DFT-PBEsol gives SnO2 (space group C2, no. 5) (+2% biaxial strain in the (001) plane, other dimensions held) a mean distance to the nearest neighbour of 1.951 Å, a shortest distance from O to its first shell of neighbours of 1.940 Å and a longest distance from O to its first shell of neighbours of 1.970 Å.